We ran harmonic transition-state theory on RPBE//rev-vdW-DF2 on the reaction Co(acac)3* → Co(CH3C(O)CHC(CH2)O)(acac)2* + H* on Co/Si-terminated CoSi(100) precovered with 1.9 N(CH3)2 per nm² (1.56 nm² cell, acac: acetylacetonate) (remark: any barrier to entering the layer is left out; may be too fast, as any rise to the separated fragments isn't counted) and found that its log10 of the reactive sticking probability at 300 °C, assuming no blocking by the layer is -35.8.

We ran RPBE//rev-vdW-DF2 on the reaction Ni(Cp)* + H* → Ni* + CpH* on Ni/Si-terminated NiSi(010) (axes b < a < c) (remark: this method puts whole depositions too far uphill) and found that its reaction energy relative to isolated adsorbed species, without coadsorbate interactions is -0.25 eV.

We ran r2SCAN+rVV10 on a 1T-SnS2-monolayer-supported In4 cluster (adsorbed without reacting with the surface) (remark: this method missed its lab check) and found that its E_upright/heaped − E_flat is 0.30 eV.

When a Cl atom (in Cl2Si; bonded to Si; accepting an H bond from O; one of 2 alike) of the adsorbed product of the step O-H* + O-SiCl3* → (O)2SiCl2* + HCl (earlier: SiCl4 binds at O-H and loses Cl as HCl) on (101) surface of α-cristobalite SiO2 with a single-silanol density of 4.9 nm⁻² (θ = 0.61 nm⁻²) is calculated with r2SCAN on r2SCAN+rVV10 geometries (remark: the product may have lower forms), the atoms-in-molecules (AIM) charge on Cl in the ground state is -0.73 e, the Bader charge on core-ionised Cl, counting the hole's positive charge is 0.05 e and the Bader electrons gained by the adsorbate upon core-hole creation (overestimates the charge transfer) is 0.15.

We ran hybrid DFT (HSE06) on Sn migration by the interstitial mechanism in CaF2 (Fm-3m) (path: the lowest for long-range travel, charge +2) (remark: depends on the cell's size; a rival form or path lies close; not checked against measurements) and found that its migration volume (positive if pressure raises the barrier) is 7.5 Å3, its rate of change of the diffusion barrier with equibiaxial tensile strain in the (001) plane is -58 meV/%, its lower limit over orientations of the slope of hopping barrier versus tensile strain, uniaxial loading along [110] is -68 meV/% and its upper limit over orientations of the slope of hopping barrier versus tensile strain, uniaxial loading along [110] is 32 meV/%.

We ran hybrid DFT (HSE06) on a Sb dopant on a Ga site (SbGa) in monoclinic gallium oxide (Ga site in a shell of 6 O, mean radius 2.00 Å, charge states +2 and +1 with net moments of 0 μB and 1 μB respectively) (remark: one charge is never the lowest (negative U); such values missed their lab check) and found that its Franck–Condon shift d_FC in charge state +2, from the geometry of charge state +1 is 1.37 eV, its Huang–Rhys factor for lattice relaxation after the charge-state change +1 → +2, evaluated in charge state +2 is 23, its ħΩ (charge +2, +2/+1 configuration coordinate) is 55 meV and its ħΩ (charge +1, +2/+1 configuration coordinate) is 43 meV.

We ran hybrid DFT (HSE06) on a Ru interstitial defect (Ru_{i}) in tetragonal magnesium fluoride (remark: a lower state may be missing; less sure for a partly filled d or f shell; the carriers may be the host's own; a charge may not be stable; the host's gap may be too narrow; this method missed its lab check) and found that its trap level E_t − E_v (4+/3+) is 0.77 eV and its trap depth E_c − E_t (4+/3+) is 8.70 eV.

We ran r2SCAN ΔSCF on r2SCAN+rVV10 geometries on a surface O atom (bonded to H and 3 La; donating an H bond to F; 0.2 Å below the adsorbate-free surface's top heavy atom) beside reacted ClF3 (split into ClF2 (on La) and F (on La)) on hydroxylated (0001) surface of hexagonal La2O3 with 10.0 OH groups per nm² (θ = 0.83 nm⁻²) (remark: its lab check passed, but had no case like this; one of several forms of this termination; the surface is metastable, as it has a lower form; other products may be lower; a little less sure, as it converged slowly) and found that its BE(O 1s) relative to E_vac of the surface prior to adsorption (single-line experimental calibration) is 533.86 eV.